SrCu4F12 [Immm]
functional: r2SCAN+U
ρ: 4.27 g/cm^3
formation energy ΔEcp relative to the most competing phases: 28 meV/atom
density of states at the Fermi energy: 0.07 per eV per atom

barium oxide (BaO) [F-43m, no. 216]
functional: HSE06
theoretical electronic band gap: 3.58 eV
experimental value: BaO (rocksalt, Fm-3m): band gap = 4.0 eV

dysprosium nickel germanide (Dy4Ni3Ge) [Pmm2, no. 25]
functional: r2SCAN+rVV10
average volume per atom: 20.2 Å³/atom

calcium aluminum oxide (Ca2Al2O5) [Ima2, no. 46]
functional: G0W0@r2SCAN
theoretical Eg^dir (G0W0+SOC): 6.43 eV
theoretical difference between the direct and fundamental band gaps (G0W0+SOC): 0.00 eV

hexagonal TbMnO3(11-20) surface
functional: r²SCAN
remark: 4f levels left out
IP: 4.95 eV

potassium cadmium arsenide (KCdAs) [P6_3/mmc, no. 194], neutral Cd-site vacancy (VCd)
functional: r²SCAN
vacancy-induced Δμ_tot: 0.00 Bohr magnetons

nickel zinc germanide (Ni2ZnGe2) [P-3m1, no. 164]
functional: r²SCAN
r2SCAN resistivity of a square wire of width 8 nm at room temperature: 21.7 μΩ-cm

ruthenium oxide (RuO3) [P6_322, no. 182], (0001) facet
functional: r²SCAN
surface energy per unit area: 0.60 J m⁻²

titanium copper oxide (Ti3Cu3O) [Fd-3m, no. 227], (111) facet
functional: RPBE
ΔE_H (RPBE): -0.85 eV
RPBE adsorption energy of CH3: -0.08 eV
difference in adsorption energy (H minus CH3) calculated with the RPBE functional: -0.78 eV

VHSe2 [P63/mmc]
functional: r2SCAN+rVV10
ΔHf: -0.62 eV/atom

Hf2 S3 Se3 [Pm, no. 6]
functional: r2SCAN+D4
compression modulus: 35 GPa

vanadium gallium nitride (V3GaN) [Cmcm, no. 63], (130) facet
functional: r²SCAN
surface energy per unit area: 1.77 J m⁻²

scandium titanium iridium boride (Sc2TiIr5B2) [P4/mbm, no. 127], (311) facet
functional: r²SCAN
WF: 4.37 eV

yttrium gallium nitride (YGaN2) [Pmc2_1, no. 26], (110) facet
functional: G0W0@r2SCAN, with the vacuum from r2SCAN
E_vac − E_CBM (G0W0, most stable face): 2.17 eV
G0W0 ionization potential of the most stable surface: 4.49 eV

Pt2NiGe [Fmmm]
functional: r²SCAN
ΔHf: -0.32 eV/atom

calcium zinc manganese oxide (Ca3ZnMnO6) [R-3c, no. 167]
functional: r²SCAN
average volume per atom: 11.5 Å³/atom

intermetallic Ti3MnCo4(11-20) surface [R-3m, no. 166], slab: large
functional: RPBE
ΔE_Cl (RPBE): -1.96 eV
RPBE adsorption energy of OH: -1.49 eV
difference in adsorption energy (Cl minus OH) calculated with the RPBE functional: -0.47 eV

Sr2CuVO3S [P4/nmm]
functional: r²SCAN
ρ: 5.21 g/cm^3
formation energy ΔEcp relative to the most competing phases: 151 meV/atom
cohesive energy per atom: 5.32 eV/atom
density of states at the Fermi energy: 0.30 per eV per atom

Cd1 Ga1 Sb1 Te1 [R3m, no. 160]
functional: HSE06
theoretical Eg^dir: 0.68 eV
theoretical energy gap including spin-orbit interaction: 0.41 eV

Dy3MoO7 [C2221]
functional: r²SCAN
ΔHf: -3.38 eV/atom

dysprosium magnesium silicide (Dy2MgSi2) [P4/mbm, no. 127]
functional: r²SCAN
shear modulus G: 66 GPa
tensile modulus: 156 GPa

N2 Sb1 Th2 [I4/mmm, no. 139]
functional: r²SCAN
Wulff shape elongation: 1
flatness of the minimum-surface-energy crystal shape: 1.077

P1 Rb3 S4(011) surface [Pnma, no. 62]
functional: r2SCAN+rVV10
surface energy per unit area: 0.32 J m⁻²

scandium vanadium oxide (ScV3O9) [C2/c, no. 15]
functional: HSE06
theoretical Eg^dir: 4.15 eV